Calculated properties

Calculations on the neutral niobium vacancy in NbFe2 intermetallic (Fd-3m, #227) (24 atoms per supercell) with DFT-r2SCAN yield a DOS within ~0.4 eV of E_F of 0.878 states/eV per atom, a spin polarization near E_F of 19.02 %, a net spin magnetic moment per cell of 30.68 μB and a maximum local spin moment of 2.568 μB. With DFT-PBEsol, we obtain for the neutral iridium vacancy in SrIr4Zn8 intermetallic (C2/m, #12) (26 atoms per supercell) a DOS within ~0.4 eV of E_F of 0.416 states/eV per atom. With DFT-PBEsol, we obtain for Sc2ZrNi4Si4 (Immm) a DOS within ~0.4 eV of E_F of 0.515 states/eV per atom. Calculations on a substitutional arsenic impurity at the tin site in titanium tin nitride (Ti2SnN) (P6_3/mmc, #194) (substitution level 1/8) with DFT-HSE06 yield a DOS within ~0.4 eV of E_F of 0.479 states/eV per atom. Calculations on Pt substituting for Ni in Ru2NiCuAl4 (Cm) (1 in 4) with DFT-r2SCAN yield a DOS within ~0.4 eV of E_F of 0.327 states/eV per atom. Calculations on a substitutional antimony impurity at the silicon site in Ge8SiC (Imm2, #44) (substitution level 1/5) with GFN1-xTB (tight binding) yield a DOS within ~0.4 eV of E_F of 0.173 states/eV per atom. Calculations on ZrVPt6 intermetallic (P4/mmm, #123) with TASK yield a DOS within ~0.4 eV of E_F of 0.695 states/eV per atom, a spin polarization near E_F of 56.06 % and a maximum local spin moment of 2.089 μB. With DFT-PBEsol, we obtain for Zr5TaSi4 (P4/m) a DOS within ~0.4 eV of E_F of 0.609 states/eV per atom.